Computed values

Na2SrPbI6 (R3) by DFT-LDA -> formation energy -1.5 eV per atom